First-principles data

When a copper interstitial defect (Cu_i) in In4AsP3 (P-43m, #215) (chemically ordered alloy) is calculated with r2SCAN+rVV10, the Bader charge of the Cu atom (defect charge +1) is 0.32 e.
When an O atom (bonded to 2 In and 1 Ga; 2.74 Å from the defect) at interstitial H (charge -1; as a hydroxyl; nearest metals Ga at 2.3 Å, In at 2.5 Å, In at 2.7 Å, In at 2.7 Å and In at 2.9 Å) in amorphous InGaO_x (In/Ga = 1/1) is calculated with r2SCAN (remark: such values missed their lab check; a learned potential made the glass; metals trap two of the electrons, and in HSE06 such forms are almost never as stable as charge +1), the quadrupole coupling C_Q of ¹⁷O is 5.66 MHz and the field-gradient asymmetry η is 0.81.
We ran r2SCAN on a hydroxyl's H at interstitial H (charge +1) in amorphous oxide with a metal composition of In:Ga:Zn = 1:1:4 (remark: such values missed their lab check, which had only other elements; a learned potential made the glass; some sites include a lasting rearrangement of the glass) and found that its size of the quadrupole coupling C_Q of ²H (mean over the 3 sites where its O is bonded to 3 Zn) is 0.219 MHz.
We ran r2SCAN ΔSCF on an O atom (bonded to 1 Si at 1.66 Å and 2 Hf at 2.23 to 2.27 Å; bonded to the added Si; 2.0 Å into the amorphous HfO2 from the electrode's outer plane) at Si on Ti's site (0.9 Å outside the electrode's outer plane) in a stack of amorphous HfO2 sandwiched between TiN(001) electrodes with 5.2 additional O atoms/nm² (remark: atoms' shifts narrowly missed their lab check; one small model of the interface; the stack has a lower, rebuilt form; includes a wider rearrangement of the stack; atoms move off their sites) and found that its core-level O 1s binding-energy shift (relative to the same atom without the defect) is 1.20 eV.
We ran HSE06-D3(BJ)//r2SCAN+rVV10 on the reaction Si-H* + HfCp(NMe2)3 → Si-Hf(C5H5)(NMe2)2* + HNMe2 (HfCp(NMe2)3 = (cyclopentadienyl)tris(dimethylamido)hafnium) on Si(100)-(2×1), with one H on each dimer atom (1.18 nm² cell) (remark: r2SCAN+rVV10 missed its lab check on barriers) and found that its activation barrier (from the adsorbed state) is 0.53 eV and its transition-state energy (relative to the separated reactants) is -0.28 eV.
When a surface Ga atom (bonded to 3 O, and to O of the adsorbate; 1.2 Å below the adsorbate-free surface's top heavy atom) beside intact adsorbed Si(OEt)4 on OH-terminated amorphous InGaZnO4 (6.9 OH nm⁻²) (0.86 nm⁻² coverage) is calculated with HSE06 ΔSCF on r2SCAN+rVV10 geometries (remark: its lab check passed, but had no case like this; one small patch, and a learned potential made the glass; the surface is metastable, as it has a lower form; partly dissociated, with a bond stretched by over 18%; its calibration, in a metal, may not carry over; a bond of the surface opens), the core-level Ga 2p3/2 binding energy (from the vacuum level of the adsorbate-free surface, calibrated to one measured line) is 1122.37 eV.
When the gas-phase dissociative ionization e⁻ + WF3(OH) → WF3⁺ + OH + 2 e⁻ is calculated with B2GP-PLYP-D3(BJ)//ωB97X-D3(BJ) (remark: not checked against measurements; a ground state's spin is unsure), the thermochemical threshold energy at 0 K is 13.08 eV.
We ran r2SCAN-D4//ωB97X-D3(BJ) on the gas-phase dissociative electron attachment e⁻ + HfCp2Me → HfCpMe⁻ + Cp (remark: not checked against measurements) and found that its thermochemical threshold energy at 0 K is 4.18 eV.
We ran rev-vdW-DF2 on surface-bound SiCl2 on silicon-terminated CoSi2(111) and found that its shortest bond from adsorbate Si to surface Co is 2.21 Å, its shortest bond from adsorbate Si to surface Si is 2.38 Å and its Cl-Si bond length within the adsorbate is 2.08 Å.
When a vacant zirconium site (Va_Zr) in Zr4Al3 (P6/mmm, #191) is calculated with RPBE + transition-state theory with r2SCAN vibrations (remark: the same calculation in r2SCAN missed its lab check on diffusion in compounds), the log10 of the defect's own diffusion coefficient in cm²/s at 300 °C (along c) is -4.9.
We ran ωB97X-D3(BJ) on gaseous BEt2Cl⁺ (doublet, cation of: chlorodiethylborane) and found that its Hirshfeld charge on the B atom is 0.26 e, its Hirshfeld charge on each ethyl ligand is 0.31 e, its Hirshfeld charge on the Cl atom is 0.12 e, its Hirshfeld spin population on the B atom is 0.17, its Hirshfeld spin population on each ethyl ligand is 0.37 and its Hirshfeld spin population on the Cl atom is 0.09.
When the reaction N-[C2H6ClSi]* + MoO2Cl2 → N-MoOCl2(O[C2H6ClSi])* at a full inhibitor layer of dichlorodimethylsilane (bound by SiMe2Cl2 + H* → SiC2H6Cl* + HCl; 2.6 per nm²), less one molecule per cell, on amorphous Si3N4 with 4.3×10¹⁴ cm⁻² NH2 and 4.3×10¹⁴ cm⁻² NH (surface cell area 1.16 nm², p = 10 Pa) is calculated with transition-state theory on HSE06-D3(BJ)//r2SCAN+rVV10 (remark: not checked against measurements; its edge-sharing tetrahedra may be unusually reactive; one patch of a glass that a learned potential made; the slab has a lower form; with estimated vibrations), the log10 of the net rate per site in s⁻¹, ignoring competing reactions (250 °C) is -15.1, the log10 of the net rate per site in s⁻¹, ignoring competing reactions (400 °C) is -11.6 and the log10 of the net rate per site in s⁻¹, ignoring competing reactions (550 °C) is -9.6.
When an oxygen–hafnium defect pair (O_i–Hf_In) in cubic In2O3 (charge -1, on the In site with 6 O at 2.13 to 2.23 Å, atom: O with 1 Hf at 2.02 Å, 3 In at 2.14 to 2.38 Å and 4 O at 2.46 to 2.58 Å, part of the defect) is calculated with r2SCAN, the Bader charge of O (ground state) is -1.27 e and the change in the Bader charge of O (from the perfect crystal) is 0.02 e.
We ran optB88-vdW//rev-vdW-DF2 on the reaction CCHCHCHC* → CCHCHCC* + H* on Al/Ni-terminated NiAl(110) precovered with 8.5 O per nm² (0.94 nm² cell) (remark: not checked against measurements; the layer rearranges into a higher form than its reference, and a lower one may exist) and found that its reaction energy (each species adsorbed separately) is 1.40 eV.
In experiments on WN (phase not stated), the formation enthalpy is -24 kJ/mol. We ran optB86b-vdW on r2SCAN geometries on WN (Pm-3m, #221) and found that its formation energy is -0.54 eV per atom.
We ran PBE0-D3(BJ)/SMD//B3LYP-D4 with 12 explicit outer waters on the aqueous-phase conversion of [Co(H2O)6]³⁺ to [Co(SO4)(H2O)5]⁺ by uptake of SO4²⁻ and loss of H2O (ligand, in any protonation state: sulfate) (remark: the same calculation in ωB97M-V/SMD missed its lab check; the method's mean absolute error on like measurements is 2.2 log units) and found that its log10 of the binding constant at 25 °C is 8.9.
When the reaction H(g) → H(surface) on MoS2 nanosheet one layer thick, carrying 1.4 H adatoms per square nanometre (in-plane supercell area: 1.40 nm2) is calculated with HSE06//r2SCAN+rVV10 (remark: not checked against measurements), the mean reaction energy (from zero up to this coverage) is -0.74 eV.
We ran harmonic transition-state theory on r2SCAN+rVV10//rev-vdW-DF2 on the reaction Co(CH3CH(CH2)CH3)(tmeda)Cl* + H* → Co(tmeda)Cl* + CH3CH(CH3)CH3* on Al/Co-terminated CoAl(110) (tmeda: tetramethylethylenediamine) (remark: the same calculation in rev-vdW-DF2 missed its lab check on barriers; a bond is so stretched that an adsorbate may be little more than its pieces; the energy of spin polarization is rev-vdW-DF2's; may be too high, as its change with spin is borrowed; the barrier may be far too high, as the path may not begin at the reactant's lowest pose; the path may not begin at the reactant's pose; the slab's lower magnetic state isn't used; further bonds break past the saddle) and found that its log10 of the forward rate constant in s⁻¹ (200 °C, per site at unit coverages) is -0.7, its log10 of the forward rate constant in s⁻¹ (300 °C, per site at unit coverages) is 1.7 and its log10 of the forward rate constant in s⁻¹ (400 °C, per site at unit coverages) is 3.4.
We ran transition-state theory on rev-vdW-DF2//r2SCAN+rVV10 on MoCl5 adsorbed on a full inhibitor layer of 1,3-diisopropylimidazol-2-ylidene (bound by IiPr → C9H15N2* + ½ H2; 1.3 per nm²) on clean W(110) (surface cell area 1.48 nm², p = 10 Pa) (remark: not checked against measurements; the inhibitors move aside, over an unknown barrier; with estimated vibrations) and found that its log10 of the equilibrium fractional coverage by the intact molecule, ignoring reactions (400 °C) is 0.0.
When Ru(0001) with adsorbed RuO is calculated with rev-vdW-DF2 (remark: this method missed its lab check), the formation energy (against Ru(s), H2O(g) and H2(g)) is 1.22 eV.
We ran harmonic transition-state theory on RPBE//rev-vdW-DF2 on *SiBrI3 → *SiBrI2 + *I on TaSi2(10-12) (Si-terminated) (remark: the reactant is unbound in this method, so this means little) and found that its log10 of the forward rate constant in s⁻¹ (200 °C) is 11.2, its log10 of the forward rate constant in s⁻¹ (300 °C) is 11.4 and its log10 of the forward rate constant in s⁻¹ (400 °C) is 11.6.
We ran PBEsol on rescaled r2SCAN geometries on one fluorine atom captured by a single vacancy in Ta (Im-3m, #229) (F coordinated by 5 Ta, vacancy formation energy included, F referenced to gas-phase F2) (remark: not checked against measurements) and found that its solution energy (without zero-point energy) is -0.20 eV and its solution energy (with zero-point energy from r2SCAN) is -0.19 eV.
When the acid dissociation [Ta(C6H6O7)(OH)3(H2O)] ⇌ [Ta(C6H5O7)(OH)3]⁻ + H2O + H⁺ in aqueous solution (ligand, in any protonation state: citrate) is calculated with LC-ωPBE-D3(BJ)/SMD//B3LYP-D4 with no outer waters and a literature proton hydration energy (remark: the same calculation in ωB97M-V/SMD missed its lab check; the method's mean absolute error on like measurements is 4.1 log units), the pKa at 25 °C is -1.3.
We ran r2SCAN + Boltzmann transport with a constant mean free path on Pd3Te2 (Cmcm, #63) (at the r2SCAN equilibrium geometry, lattice constants ordered a < c < b) (remark: this method missed its lab check; a component's sign depends on the scattering that is assumed; so anisotropic that a polycrystal's value can lie far from the mean) and found that its ordinary weak-field Hall coefficient at 295 K (negative if electron-like) (field along a) is 2.67 ×10⁻¹⁰ m³/C, its ordinary weak-field Hall coefficient at 295 K (negative if electron-like) (field along b) is 0.779 ×10⁻¹⁰ m³/C, its ordinary weak-field Hall coefficient at 295 K (negative if electron-like) (field along c) is 1.64 ×10⁻¹⁰ m³/C and its ordinary weak-field Hall coefficient at 295 K (negative if electron-like) (averaged over directions) is 1.70 ×10⁻¹⁰ m³/C.
When the gas-phase dissociation AsH2(NEt2)⁺ → AsH(NEt2) + H⁺ is calculated with ωB97M-V//ωB97X-D3(BJ) (remark: not checked against measurements; the ion is at best metastable), the dissociation energy at 0 K is 8.71 eV.
When gaseous PCl2(OtBu)⁺ (doublet, cation of: (tert-butoxy)dichlorophosphine) is calculated with ωB97X-D3(BJ), the highest Hirshfeld spin population on one Cl atom is 0.16 and the Hirshfeld spin population on the tert-butoxo ligand is 0.16.
When a single Ir adatom at an A step (with a square microfacet), with Mg in every second site of its edge, of Ir(111) is calculated with transition-state theory on RPBE with r2SCAN+rVV10's prefactor (remark: the same calculation in r2SCAN+rVV10 missed its lab check on barriers; the adatom is metastable, as it's lower once it enters or rearranges the surface; the added element's arrangement is assumed), the rate per path of hopping on the terrace (25 °C) is 2700 s⁻¹, the rate per path of hopping on the terrace (100 °C) is 180000 s⁻¹, the rate per path of hopping on the terrace (250 °C) is 2e+07 s⁻¹ and the rate per path of hopping on the terrace (400 °C) is 2.8e+08 s⁻¹.
When Cu-site Cr at the (111) ISF in Cu (Fm-3m, #225) is calculated with r2SCAN (remark: not checked against measurements), the segregation energy (on the site nearest the fault plane, negative if bound) is -0.011 eV.
We ran r2SCAN+rVV10 on strontium-doped ZnO, hexagonal BN-like polymorph with planarity enforced, 25% cation-site doping (zero stress, one Zn36Sr12O48 special quasirandom structure (SQS)) and found that its volume per cation site is 26.29 Å³ and its c/a ratio is 1.333.
When a Ga atom (bonded to 5 O; 3.72 Å from the defect) at interstitial H (charge -1; as H on metal; nearest metals Ga at 1.6 Å, Ga at 2.3 Å, Zn at 2.6 Å, Zn at 3.1 Å and Zn at 3.3 Å) in amorphous In-Ga-Zn oxide (In:Ga:Zn = 1:3:6) is calculated with HSE06 on r2SCAN geometries (remark: such values missed their lab check; a learned potential made the glass; usually not the lowest form at this charge), the quadrupole coupling C_Q of ⁷¹Ga is 15.4 MHz.
When the reaction Si3H8* → SiH3SiH2* + SiH3* on Si-terminated C54-TiSi2(111) precovered with 10.3 Cl per nm² (1.36 nm² cell) is calculated with harmonic transition-state theory on RPBE//rev-vdW-DF2 (remark: the surface itself rearranges; the layer rearranges into a higher form than its reference, and a lower one may exist; the layer rearranges into a lower form than its reference; the layer has a lower arrangement that the search missed; the saddle has no imaginary mode on a rigid slab; counts from the reactant's rearranged layer; the top may be too high, as its layer is in a higher form than the reactant's; may include a further rebuilding of the surface), the log10 of the backward rate constant in s⁻¹ (300 °C, per site at unit coverages) is -4.1.
We ran ωB97M-V without VV10//ωB97X-D3(BJ) on gaseous Mo(iPrCp)H (name: hydrido(isopropylcyclopentadienyl)molybdenum) (remark: not checked against measurements; a ground state's spin is unsure) and found that its mean static electronic polarizability is 19.8 Å³.